Relaxed structures from a DFT study of a Ga vacancy near the interface of SiO2 on the polar faces of GaN

They can include metastable forms and reference structures, such as a clean host or a free molecule. Learned potentials proposed many of the starting structures, and made any amorphous part.

A periodic cell (Ga78H6N75O73Si33, charge +1, net moment 4 μB), relaxed in HSE06:
265
Lattice="11.4786 0 0 -0.4415 11.4701 0 0.483 -0.349 25.1699" pbc="T T T"
N 2.297 8.858 0.431
N 8.456 7.209 0.501
N 4.585 11.127 0.594
N 9.38 4.189 0.694
N 6.242 4.883 0.732
N 3.216 5.739 0.703
N 0.119 6.486 0.707
N 5.405 8.018 0.682
N 1.884 0.469 0.846
N 1.004 3.477 0.848
N 10.709 9.573 0.812
N 10.309 1.201 0.901
N 7.192 1.938 0.895
N 7.715 10.361 0.853
N 4.104 2.73 0.963
Ga 8.006 5.432 1.235
Ga 1.878 7.071 1.248
Ga 10.259 7.745 1.224
Ga 4.062 9.363 1.189
Ga 3.711 0.893 1.34
Ga 4.989 6.2 1.342
Ga 7.194 8.552 1.29
Ga 1.026 10.099 1.304
Ga 6.747 0.127 1.361
Ga 8.972 2.44 1.427
Ga 2.757 4.004 1.425
Ga 11.118 4.749 1.351
Ga 0.559 1.712 1.489
Ga 5.871 3.194 1.516
Ga 9.459 10.901 1.47
N 8.048 5.492 3.231
N 1.895 7.055 3.241
N 10.254 7.787 3.218
N 4.077 9.334 3.194
N 6.738 0.13 3.328
N 3.67 0.899 3.328
N 11.137 4.734 3.315
N 4.977 6.252 3.286
N 7.181 8.537 3.275
N 1.015 10.079 3.273
N 0.575 1.686 3.414
N 8.943 2.442 3.386
N 5.859 3.198 3.434
N 2.758 3.985 3.362
N 9.417 10.851 3.399
Ga 5.392 8.053 3.838
Ga 9.367 4.245 3.948
Ga 3.208 5.776 3.932
Ga 0.117 6.531 3.886
Ga 8.508 7.258 3.858
Ga 2.34 8.825 3.914
Ga 10.738 9.548 3.926
Ga 7.628 10.32 3.899
Ga 4.533 11.088 3.941
Ga 1.903 0.386 3.953
Ga 10.283 1.176 4.009
Ga 7.181 1.907 3.995
Ga 4.073 2.688 3.99
Ga 0.991 3.483 3.984
Ga 6.308 5.003 3.959
N 8.68 7.106 5.8
N 5.174 7.988 5.789
N 7.684 10.553 5.839
N 1.887 0.389 5.913
N 7.163 1.929 5.939
N 4.067 2.7 5.946
N 0.988 3.47 5.919
N 9.365 4.243 5.907
N 6.296 5.006 5.918
N 3.22 5.763 5.886
N 0.132 6.526 5.869
N 2.336 8.837 5.886
N 10.747 9.564 5.891
N 4.533 11.101 5.917
N 10.286 1.172 5.963
Ga 8.933 2.449 6.532
Ga 11.142 4.737 6.524
Ga 1.909 7.044 6.5
Ga 6.706 0.165 6.587
Ga 3.635 0.907 6.552
Ga 0.595 1.685 6.56
Ga 5.841 3.22 6.551
Ga 2.737 3.994 6.551
Ga 8.028 5.47 6.612
Ga 4.974 6.231 6.59
Ga 10.314 7.814 6.553
Ga 4.075 9.357 6.591
Ga 1.012 10.096 6.574
Ga 9.458 10.831 6.564
N 1.926 7.05 8.429
N 6.751 0.148 8.528
N 3.638 0.902 8.504
N 0.605 1.673 8.516
N 8.914 2.453 8.46
N 5.837 3.238 8.498
N 2.711 4.012 8.491
N 11.134 4.719 8.468
N 4.983 6.272 8.538
N 10.262 7.804 8.493
N 4.118 9.323 8.548
N 9.436 10.814 8.499
N 8.024 5.507 8.559
N 1.006 10.096 8.55
N 7.195 8.569 8.852
Ga 10.273 1.185 9.017
Ga 0.161 6.517 9.003
Ga 7.156 1.964 9.136
Ga 4.042 2.731 9.063
Ga 9.373 4.214 9.131
Ga 2.319 8.8 9.148
Ga 4.534 11.138 9.146
Ga 1.902 0.401 9.233
Ga 0.97 3.463 9.187
Ga 3.199 5.768 9.18
Ga 8.552 7.245 9.23
Ga 5.393 8.014 9.244
Ga 10.745 9.546 9.23
Ga 7.684 10.411 9.194
Ga 6.255 4.985 9.26
N 10.23 1.187 10.888
N 3.981 2.764 10.944
N 0.214 6.525 10.865
N 7.117 1.965 11.078
N 9.35 4.209 11.063
N 3.219 5.769 11.099
N 2.366 8.807 11.089
N 7.739 10.388 11.135
N 4.525 11.157 11.118
N 0.888 3.434 11.204
N 8.511 7.267 11.198
N 1.924 0.413 11.282
N 6.209 4.961 11.26
N 5.459 8.057 11.252
N 10.784 9.488 11.258
Ga 4.111 9.354 11.508
Ga 11.097 4.847 11.607
Ga 6.788 0.176 11.716
Ga 3.74 1.06 11.747
Ga 0.428 1.579 11.707
Ga 8.918 2.418 11.662
Ga 5.709 3.123 11.733
Ga 10.351 7.594 11.699
Ga 9.541 10.919 11.696
Ga 2.706 4.001 11.788
Ga 8.013 5.444 11.785
Ga 1.887 7.004 11.782
Ga 7.262 8.626 11.892
Ga 1.091 10.042 11.927
Ga 4.898 6.264 11.98
O 10.619 6.05 13.055
O 10.966 0.352 13.176
O 4.872 2.057 13.202
H 2.72 3.932 13.316
H 1.661 6.944 13.294
O 6.633 -0.16 13.447
O 8.941 1.993 13.419
O 8.189 5.29 13.566
O 7.395 8.951 13.677
O 1.488 9.773 13.661
O 4.781 6.376 13.795
Si 9.825 0.94 14.25
Si 9.604 5.577 14.255
Si 7.071 10.367 14.404
O 8.504 11.124 14.716
Si 4.95 2.426 14.814
O 6.053 3.63 14.881
O 3.142 8.064 14.918
O 10.156 4.252 14.961
Si 2.384 9.49 14.957
O 3.557 10.62 14.968
Si 3.915 6.662 15.131
O 3.499 2.913 15.323
O 2.802 5.476 15.313
O 9.612 6.825 15.28
O 10.576 1.684 15.463
O 5.415 1.194 15.732
O 0.978 3.489 15.693
O 6.112 10.253 15.714
Si 10.891 3.204 15.944
Si 2.485 4.018 15.935
O 7.364 5.833 16.031
Si 4.739 11.077 15.984
Si 6.772 4.308 16.172
O 1.521 9.574 16.302
Si 8.51 6.935 16.447
O 4.771 6.768 16.54
O 7.9 3.294 16.708
O 8.182 8.51 16.669
O 10.49 9.856 16.853
O 5.619 4.435 17.304
O 10.342 3.345 17.474
O 2.627 4.114 17.515
Si 0.481 9.585 17.51
Si 9.017 9.639 17.497
O 4.241 10.806 17.492
O 8.108 10.962 17.686
Si 5.264 5.924 17.859
O 9.107 6.452 17.866
Si 8.813 3.196 18.052
O 0.526 8.158 18.295
O 0.887 10.788 18.531
O 6.597 6.418 18.685
O 8.568 1.81 18.823
Si 2.744 4.859 18.923
O 4.06 5.809 18.923
Si 4.88 -0.186 19.026
Si 8.009 0.308 18.994
O 9.382 9.194 19.016
O 8.35 4.351 19.098
Si 8.128 5.958 19.062
O 6.422 0.262 19.154
O 1.454 5.793 19.204
O 3.994 1.147 19.288
Si 0.987 7.292 19.587
O 2.897 3.645 19.954
O 4.027 10.036 20.001
Si 1.188 -0.146 20.059
O 2.263 8.036 20.239
O 1.642 1.391 20.279
Si 3.12 2.09 20.283
O 8.152 11.078 20.34
Si 9.431 10.102 20.363
O 8.594 6.616 20.451
O 10.696 11.093 20.5
O 11.226 7.136 20.641
Si 2.867 9.367 20.928
O 1.683 10.457 21.044
Si 9.764 7.363 21.282
O 9.468 8.945 21.476
O 3.943 2.191 21.669
O 5.355 0.052 22.327
O 3.24 8.93 22.458
Si 4.824 1.482 22.797
O 9.655 6.757 22.81
O 5.727 8.963 23.41
O 4.932 4.496 23.486
O 11.061 4.595 23.539
O 2.333 5.041 23.548
O 1.126 7.646 23.514
O 6.028 2.248 23.574
O 9.777 2.233 23.613
O 8.367 4.426 23.642
O 6.97 6.566 23.648
O 1.12 1.187 23.741
O 7.785 -0.246 23.826
O 4.271 6.92 23.804
O 8.309 8.633 23.844
Si 2.291 8.701 23.767
Ga 5.599 10.704 23.761
O 9.906 10.651 23.844
O 3.7 1.027 23.948
Ga 6.604 4.005 23.944
Ga 0.771 5.895 23.907
Si 8.525 7.046 23.925
O 1.646 10.199 23.876
Si 9.794 3.771 24.037
Ga 10.852 0.896 24.088
Si 3.779 5.388 24.073
Si 5.734 7.56 24.076
Si 8.441 10.167 24.248
Si 2.313 0.277 24.254
H 7.646 1.56 25.04
H 1.496 3.072 24.996
H 11.141 9.351 24.968
H 4.671 2.398 25.119

A periodic cell (Ga78H6N75O73Si33, net moment 3 μB), relaxed in HSE06:
265
Lattice="11.4786 0 0 -0.4415 11.4701 0 0.483 -0.349 25.1699" pbc="T T T"
N 2.296 8.859 0.435
N 8.455 7.214 0.501
N 4.589 11.128 0.603
N 9.378 4.189 0.698
N 6.242 4.882 0.737
N 3.215 5.739 0.71
N 0.117 6.487 0.715
N 5.404 8.019 0.685
N 10.705 9.578 0.819
N 7.713 10.363 0.841
N 1.884 0.47 0.851
N 10.305 1.197 0.909
N 7.191 1.932 0.902
N 1.002 3.476 0.855
N 4.104 2.73 0.969
Ga 8.007 5.437 1.249
Ga 10.256 7.749 1.239
Ga 4.064 9.362 1.205
Ga 1.877 7.072 1.262
Ga 7.194 8.559 1.309
Ga 1.022 10.099 1.317
Ga 6.753 0.12 1.393
Ga 3.713 0.892 1.355
Ga 8.97 2.439 1.442
Ga 2.756 4.003 1.435
Ga 11.116 4.749 1.363
Ga 4.991 6.203 1.355
Ga 0.554 1.71 1.502
Ga 5.874 3.191 1.526
Ga 9.445 10.897 1.496
N 8.049 5.495 3.236
N 1.894 7.056 3.247
N 10.251 7.787 3.224
N 4.079 9.332 3.2
N 6.742 0.12 3.343
N 3.67 0.899 3.333
N 11.136 4.734 3.321
N 4.978 6.254 3.293
N 7.182 8.54 3.264
N 1.015 10.079 3.278
N 0.572 1.685 3.421
N 8.943 2.442 3.393
N 5.861 3.196 3.439
N 2.757 3.987 3.368
N 9.408 10.846 3.411
Ga 3.211 5.779 3.941
Ga 0.112 6.535 3.898
Ga 8.498 7.271 3.883
Ga 5.408 8.059 3.861
Ga 2.343 8.827 3.924
Ga 10.733 9.551 3.94
Ga 1.903 0.386 3.962
Ga 10.276 1.166 4.03
Ga 7.182 1.896 4.014
Ga 4.075 2.688 3.998
Ga 0.988 3.482 3.993
Ga 9.363 4.246 3.959
Ga 6.309 5.003 3.968
Ga 7.624 10.306 4.009
Ga 4.538 11.088 3.955
N 8.656 7.13 5.81
N 5.201 7.998 5.797
N 1.89 0.393 5.917
N 7.159 1.921 5.95
N 4.067 2.704 5.95
N 0.988 3.472 5.925
N 9.361 4.245 5.913
N 6.295 5.002 5.921
N 3.222 5.766 5.891
N 0.131 6.531 5.875
N 2.338 8.843 5.89
N 10.747 9.57 5.896
N 7.645 10.395 5.905
N 4.534 11.107 5.922
N 10.287 1.166 5.974
Ga 8.929 2.441 6.529
Ga 5.849 3.212 6.55
Ga 2.738 3.998 6.549
Ga 11.138 4.742 6.522
Ga 1.909 7.049 6.497
Ga 10.291 7.823 6.544
Ga 9.38 10.801 6.542
Ga 6.761 0.099 6.564
Ga 3.645 0.906 6.551
Ga 0.585 1.68 6.558
Ga 8.026 5.489 6.606
Ga 4.984 6.245 6.583
Ga 4.095 9.356 6.581
Ga 1.004 10.098 6.569
N 1.927 7.052 8.428
N 6.754 0.152 8.527
N 3.639 0.906 8.505
N 0.607 1.676 8.518
N 8.916 2.456 8.461
N 5.837 3.241 8.501
N 2.712 4.015 8.491
N 11.135 4.722 8.469
N 4.983 6.273 8.535
N 10.265 7.805 8.49
N 4.117 9.325 8.547
N 1.008 10.099 8.548
N 9.438 10.819 8.498
N 8.025 5.509 8.558
N 7.197 8.57 8.817
Ga 10.27 1.18 9.004
Ga 0.16 6.522 8.995
Ga 7.156 1.959 9.122
Ga 4.044 2.733 9.057
Ga 9.371 4.216 9.122
Ga 2.321 8.804 9.137
Ga 4.544 11.142 9.127
Ga 1.903 0.402 9.221
Ga 0.971 3.465 9.177
Ga 6.258 4.988 9.249
Ga 3.203 5.773 9.172
Ga 8.544 7.257 9.206
Ga 5.408 8.021 9.215
Ga 10.741 9.553 9.21
Ga 7.681 10.399 9.166
N 10.232 1.192 10.883
N 3.982 2.767 10.941
N 0.216 6.527 10.861
N 7.119 1.967 11.073
N 9.351 4.212 11.06
N 3.221 5.772 11.095
N 2.366 8.809 11.083
N 7.741 10.391 11.125
N 4.527 11.158 11.109
N 0.892 3.437 11.199
N 8.513 7.269 11.189
N 5.464 8.057 11.239
N 1.925 0.414 11.279
N 6.211 4.963 11.256
N 10.786 9.492 11.25
Ga 4.115 9.353 11.48
Ga 11.098 4.848 11.596
Ga 6.792 0.174 11.7
Ga 3.74 1.057 11.729
Ga 0.432 1.583 11.69
Ga 8.918 2.419 11.653
Ga 5.712 3.125 11.719
Ga 10.351 7.602 11.674
Ga 9.539 10.92 11.676
Ga 2.708 4.004 11.781
Ga 8.016 5.449 11.774
Ga 1.889 7.007 11.773
Ga 7.265 8.632 11.872
Ga 1.091 10.043 11.916
Ga 4.903 6.27 11.965
O 10.628 6.042 13.054
O 10.962 0.344 13.173
O 4.871 2.06 13.2
H 2.716 3.939 13.311
H 1.669 6.946 13.286
O 6.637 -0.141 13.44
O 8.948 2.003 13.416
O 8.19 5.296 13.56
O 7.386 8.959 13.665
O 1.485 9.774 13.657
O 4.781 6.368 13.789
Si 9.825 0.939 14.239
Si 9.606 5.577 14.244
Si 7.068 10.376 14.389
O 8.499 11.131 14.721
Si 4.948 2.426 14.806
O 6.054 3.629 14.881
O 3.152 8.069 14.913
Si 2.381 9.488 14.948
O 10.146 4.256 14.972
O 3.546 10.626 14.975
Si 3.918 6.663 15.121
O 3.5 2.919 15.322
O 2.8 5.483 15.319
O 9.613 6.825 15.274
O 10.578 1.683 15.458
O 5.407 1.198 15.735
O 0.975 3.494 15.691
O 6.109 10.257 15.703
Si 10.887 3.202 15.939
Si 2.483 4.02 15.93
O 7.364 5.831 16.031
Si 4.738 11.079 15.979
Si 6.773 4.306 16.169
O 1.515 9.554 16.295
Si 8.512 6.933 16.439
O 4.775 6.768 16.534
O 7.899 3.291 16.71
O 8.181 8.508 16.665
O 10.489 9.857 16.858
O 5.621 4.434 17.304
O 10.343 3.337 17.474
O 2.624 4.11 17.512
Si 0.483 9.579 17.506
Si 9.013 9.637 17.493
O 4.249 10.8 17.492
O 8.106 10.962 17.686
Si 5.266 5.924 17.852
O 9.108 6.451 17.861
Si 8.814 3.193 18.051
O 0.522 8.157 18.3
O 0.902 10.784 18.521
O 6.598 6.418 18.682
O 8.565 1.81 18.825
Si 2.746 4.856 18.918
O 4.061 5.809 18.916
Si 4.882 -0.192 19.026
Si 8.009 0.306 18.996
O 9.369 9.187 19.012
O 8.353 4.352 19.095
Si 8.13 5.959 19.058
O 6.422 0.257 19.16
O 1.457 5.79 19.203
O 3.995 1.143 19.281
Si 0.987 7.288 19.59
O 2.905 3.642 19.95
Si 1.194 -0.15 20.049
O 4.025 10.031 20.002
O 2.263 8.033 20.237
O 1.646 1.388 20.269
Si 3.125 2.085 20.281
O 8.156 11.076 20.339
O 8.595 6.618 20.446
Si 9.433 10.097 20.357
O 10.697 11.09 20.474
O 11.225 7.123 20.64
Si 2.867 9.362 20.934
O 1.68 10.452 21.038
Si 9.765 7.358 21.287
O 9.482 8.943 21.47
O 3.95 2.181 21.662
O 5.343 0.041 22.344
O 3.237 8.921 22.458
Si 4.822 1.477 22.804
O 9.647 6.755 22.81
O 5.722 8.964 23.415
O 4.929 4.492 23.493
O 11.056 4.603 23.542
O 1.127 7.647 23.516
O 6.03 2.246 23.568
O 9.79 2.237 23.611
O 8.363 4.414 23.637
O 2.334 5.044 23.552
O 1.117 1.183 23.743
O 6.971 6.57 23.651
O 7.788 -0.245 23.806
O 4.272 6.918 23.805
O 8.314 8.64 23.828
Si 2.293 8.7 23.778
Ga 5.603 10.705 23.783
O 9.906 10.655 23.831
Ga 0.771 5.896 23.925
Si 8.524 7.056 23.932
O 1.658 10.203 23.872
O 3.692 1.043 23.951
Si 9.793 3.772 24.044
Ga 6.603 4.003 23.958
Ga 10.851 0.895 24.105
Si 3.779 5.388 24.083
Si 5.733 7.562 24.086
Si 8.442 10.172 24.246
Si 2.312 0.28 24.263
H 7.646 1.547 25.048
H 1.494 3.069 25.004
H 11.132 9.358 24.975
H 4.666 2.397 25.125

A periodic cell (Ga78H6N75O73Si33, net moment 1 μB), relaxed in HSE06:
265
Lattice="11.4786 0 0 -0.4415 11.4701 0 0.483 -0.349 25.1699" pbc="T T T"
N 2.3 8.859 0.437
N 8.46 7.215 0.504
N 4.594 11.129 0.606
N 9.382 4.189 0.7
N 6.246 4.882 0.739
N 3.219 5.74 0.712
N 0.122 6.487 0.717
N 5.409 8.02 0.689
N 10.709 9.58 0.821
N 7.718 10.364 0.843
N 1.889 0.471 0.853
N 10.309 1.197 0.91
N 7.196 1.931 0.905
N 1.006 3.476 0.858
N 4.108 2.73 0.971
Ga 8.011 5.437 1.249
Ga 10.261 7.75 1.239
Ga 4.068 9.364 1.206
Ga 1.882 7.072 1.264
Ga 7.199 8.562 1.314
Ga 1.026 10.1 1.319
Ga 6.758 0.119 1.4
Ga 3.718 0.892 1.359
Ga 8.974 2.439 1.445
Ga 2.76 4.003 1.438
Ga 11.12 4.749 1.366
Ga 4.996 6.203 1.356
Ga 0.558 1.71 1.505
Ga 5.879 3.19 1.528
Ga 9.448 10.897 1.501
N 8.053 5.495 3.238
N 1.898 7.057 3.25
N 10.257 7.788 3.225
N 4.082 9.334 3.201
N 6.746 0.121 3.346
N 3.674 0.9 3.337
N 11.14 4.735 3.324
N 4.982 6.254 3.294
N 7.187 8.543 3.269
N 1.019 10.08 3.281
N 0.576 1.686 3.424
N 8.947 2.442 3.396
N 5.866 3.197 3.441
N 2.761 3.987 3.371
N 9.412 10.848 3.414
Ga 3.215 5.78 3.942
Ga 0.116 6.535 3.899
Ga 8.503 7.272 3.875
Ga 5.412 8.061 3.854
Ga 2.347 8.829 3.926
Ga 10.736 9.553 3.942
Ga 1.907 0.387 3.965
Ga 10.28 1.166 4.034
Ga 7.186 1.895 4.019
Ga 4.08 2.689 4
Ga 0.992 3.482 3.996
Ga 9.367 4.245 3.961
Ga 6.313 5.003 3.97
Ga 7.63 10.313 4.037
Ga 4.544 11.09 3.959
N 8.674 7.114 5.806
N 5.186 7.991 5.794
N 1.896 0.395 5.92
N 0.993 3.474 5.928
N 9.367 4.245 5.916
N 6.298 5.004 5.925
N 3.225 5.766 5.894
N 0.136 6.531 5.878
N 2.341 8.844 5.894
N 10.749 9.572 5.899
N 7.642 10.364 5.921
N 4.54 11.108 5.925
N 10.294 1.17 5.979
N 7.162 1.925 5.954
N 4.071 2.705 5.953
Ga 8.934 2.438 6.53
Ga 11.143 4.741 6.525
Ga 1.913 7.051 6.501
Ga 10.302 7.827 6.547
Ga 9.363 10.8 6.535
Ga 6.783 0.089 6.556
Ga 3.652 0.906 6.553
Ga 0.589 1.68 6.561
Ga 5.854 3.21 6.553
Ga 2.742 3.997 6.552
Ga 8.03 5.479 6.611
Ga 4.983 6.239 6.589
Ga 4.094 9.363 6.585
Ga 1.005 10.102 6.57
N 1.931 7.052 8.432
N 6.759 0.152 8.529
N 3.644 0.906 8.509
N 0.611 1.677 8.522
N 8.92 2.456 8.464
N 5.84 3.241 8.505
N 2.716 4.016 8.495
N 11.139 4.722 8.473
N 4.987 6.273 8.541
N 10.267 7.805 8.494
N 9.442 10.819 8.5
N 8.028 5.508 8.563
N 4.122 9.325 8.55
N 1.012 10.099 8.551
N 7.2 8.566 8.858
Ga 10.275 1.179 9.005
Ga 0.164 6.523 8.999
Ga 7.16 1.958 9.123
Ga 4.048 2.733 9.06
Ga 9.376 4.213 9.127
Ga 2.324 8.805 9.14
Ga 4.55 11.144 9.129
Ga 1.907 0.403 9.223
Ga 0.974 3.465 9.18
Ga 3.205 5.771 9.177
Ga 8.555 7.249 9.221
Ga 5.401 8.017 9.232
Ga 10.744 9.555 9.211
Ga 7.687 10.408 9.17
Ga 6.261 4.986 9.255
N 10.236 1.191 10.886
N 3.985 2.767 10.945
N 0.219 6.527 10.866
N 7.122 1.966 11.077
N 9.355 4.211 11.064
N 3.225 5.772 11.1
N 2.37 8.809 11.087
N 7.744 10.389 11.13
N 4.531 11.159 11.112
N 0.895 3.438 11.203
N 8.517 7.267 11.199
N 5.465 8.057 11.25
N 1.928 0.413 11.283
N 6.214 4.963 11.262
N 10.79 9.491 11.254
Ga 4.117 9.356 11.488
Ga 11.101 4.848 11.6
Ga 6.795 0.174 11.704
Ga 3.743 1.057 11.731
Ga 0.435 1.583 11.691
Ga 8.922 2.418 11.656
Ga 5.716 3.123 11.723
Ga 10.356 7.602 11.682
Ga 9.543 10.919 11.68
Ga 2.712 4.004 11.785
Ga 8.019 5.446 11.781
Ga 1.892 7.008 11.777
Ga 7.269 8.632 11.881
Ga 1.093 10.043 11.92
Ga 4.905 6.268 11.973
O 10.631 6.042 13.059
O 10.963 0.342 13.177
O 4.875 2.06 13.204
H 2.721 3.939 13.314
H 1.672 6.947 13.29
O 6.639 -0.148 13.442
O 8.95 2.001 13.419
O 8.194 5.292 13.566
O 7.393 8.956 13.673
O 1.487 9.769 13.66
O 4.781 6.374 13.796
Si 9.827 0.937 14.243
Si 9.611 5.576 14.25
Si 7.071 10.373 14.394
O 8.499 11.131 14.727
Si 4.952 2.425 14.81
O 6.055 3.63 14.886
O 3.146 8.065 14.929
O 10.153 4.255 14.976
Si 2.382 9.488 14.953
O 3.551 10.623 14.974
Si 3.917 6.661 15.13
O 3.503 2.913 15.328
O 2.803 5.477 15.32
O 9.615 6.824 15.279
O 10.579 1.681 15.462
O 5.413 1.195 15.736
O 0.979 3.488 15.698
O 6.111 10.254 15.707
Si 10.891 3.2 15.943
Si 2.487 4.016 15.934
O 7.365 5.832 16.035
Si 4.74 11.077 15.981
Si 6.775 4.306 16.174
O 1.518 9.568 16.301
Si 8.513 6.932 16.444
O 4.774 6.763 16.542
O 7.904 3.291 16.712
O 8.182 8.507 16.67
O 10.489 9.855 16.856
O 5.625 4.431 17.311
O 10.346 3.335 17.479
O 2.63 4.11 17.516
Si 0.481 9.582 17.509
Si 9.014 9.638 17.496
O 4.248 10.801 17.493
O 8.105 10.961 17.688
Si 5.267 5.92 17.86
O 9.11 6.45 17.865
Si 8.817 3.192 18.054
O 0.524 8.157 18.298
O 0.892 10.786 18.528
O 6.6 6.416 18.688
O 8.566 1.808 18.827
Si 2.747 4.855 18.924
O 4.064 5.805 18.925
Si 4.88 -0.19 19.027
Si 8.008 0.306 18.998
O 9.377 9.193 19.014
O 8.356 4.35 19.099
Si 8.132 5.957 19.062
O 6.421 0.26 19.16
O 1.458 5.791 19.202
O 3.993 1.144 19.281
Si 0.989 7.289 19.59
O 2.899 3.641 19.955
O 4.025 10.034 20.003
Si 1.191 -0.15 20.058
O 2.267 8.033 20.234
O 1.648 1.386 20.278
Si 3.126 2.085 20.285
O 8.153 11.074 20.341
O 8.599 6.616 20.45
Si 9.433 10.099 20.362
O 10.695 11.094 20.488
O 11.228 7.128 20.642
Si 2.868 9.361 20.935
O 1.679 10.448 21.041
Si 9.768 7.358 21.29
O 9.48 8.943 21.472
O 3.958 2.183 21.662
O 5.347 0.041 22.347
O 3.24 8.918 22.458
Si 4.828 1.478 22.806
O 9.651 6.755 22.813
O 5.725 8.965 23.419
O 4.934 4.494 23.496
O 11.06 4.604 23.544
O 1.13 7.648 23.519
O 6.037 2.247 23.568
O 9.795 2.237 23.612
O 8.368 4.415 23.64
O 2.338 5.046 23.554
O 1.122 1.183 23.745
O 6.975 6.571 23.654
O 7.793 -0.244 23.807
O 4.276 6.919 23.809
O 8.318 8.641 23.83
Si 2.297 8.7 23.78
Ga 5.608 10.707 23.787
O 9.911 10.655 23.833
Ga 0.776 5.897 23.927
Si 8.528 7.057 23.936
O 1.665 10.204 23.874
O 3.696 1.046 23.952
Si 9.798 3.772 24.046
Ga 6.607 4.002 23.96
Ga 10.855 0.895 24.108
Si 3.784 5.388 24.085
Si 5.738 7.563 24.09
Si 8.446 10.173 24.249
Si 2.318 0.281 24.266
H 1.498 3.069 25.007
H 11.136 9.361 24.978
H 7.653 1.545 25.051
H 4.669 2.397 25.127
